Pd$_{6}$AuBi$_{2}$ (C2/m) by r²SCAN → colour parameter L* 79, CIE a* 2, b* 2, chroma C* 3
Mn6FeCo (P4/mmm) by r²SCAN → colour parameter L* 80, CIE a* -1, b* 1, chroma C* 2
Zr4C2AsS (P-6m2) by r²SCAN → colour parameter L* 69, CIE a* 7, b* -2, chroma C* 8
La$_{2}$CuAu (Amm2) by r²SCAN → colour parameter L* 81, CIE a* 1, b* 18, chroma C* 18
BaIn$_{2}$Si$_{2}$ (Cmcm) by r²SCAN → colour parameter L* 78, CIE a* 0.00, b* -4, chroma C* 4
Hf2CrB6 (P6/mmm) by r²SCAN → colour parameter L* 73, CIE a* 1, b* -1, chroma C* 1
CaIrInGa (Cmc2$_{1}$) by r²SCAN → colour parameter L* 77, CIE a* 5, b* 4, chroma C* 6
PdPt$_{2}$Al$_{2}$ (P4/mbm) by r²SCAN → colour parameter L* 78, CIE a* 0.00, b* 2, chroma C* 2
CaRh2Al2 (P4/mbm) by r²SCAN → colour parameter L* 75, CIE a* 2, b* 7, chroma C* 7
BaSrAuGeSi$_{2}$ (Fmmm) by r²SCAN → colour parameter L* 71, CIE a* -2, b* 0.00, chroma C* 2
La2CuIn8 (P4/mmm) by r²SCAN → colour parameter L* 88, CIE a* -2, b* 6, chroma C* 6
TlAmS$_{2}$ (R$\bar{3}$m) by r2SCAN+rVV10 → colour parameter L* 60, CIE a* -8, b* 5, chroma C* 9
La$_{3}$Ni$_{3}$Bi$_{4}$ (I$\bar{4}$3d) by r²SCAN → colour parameter L* 73, CIE a* 0.00, b* 0.00, chroma C* 0.00
Zn$_{12}$Sn (I4/mmm) by r²SCAN → colour parameter L* 94, CIE a* 0.00, b* 0.00, chroma C* 0.00
Sc$_{2}$MgPd$_{4}$Sn (R$\bar{3}$m) by r²SCAN → colour parameter L* 67, CIE a* 10, b* 2, chroma C* 10
Rh$_{2}$NbGa (I4/mmm) by r²SCAN → colour parameter L* 78, CIE a* 1, b* -2, chroma C* 2